Computed values

[hybrid DFT (HSE06)] sinoite (Si2N2O), Zn_Si, charge 0, spin 1, about C1 symmetry, nucleus: Zn with 1 O at 1.82 Å and 3 N at 1.92 to 1.99 Å, part of the defect, 1.95 Å from the atom with the most spin (remark: the isotropic part lacks core polarization): smallest-magnitude principal value of the ⁶⁷Zn hyperfine tensor = -16.5 MHz, middle ⁶⁷Zn A-tensor principal value (ordered by magnitude) = -20.0 MHz, ⁶⁷Zn principal hyperfine coupling constant (largest in magnitude) = -21.5 MHz